{"formula": "amorphous InGaZnO4", "case": "O atom (bonded to 1 In, 2 Ga and 1 Zn at 1.84 to 2.25 Å), no defects, quench #1", "xc": "r²SCAN with semicore states", "remark": "such values missed their lab check; a learned potential made the glass", "quadrupole coupling C_Q of ¹⁷O [MHz]": -3.41}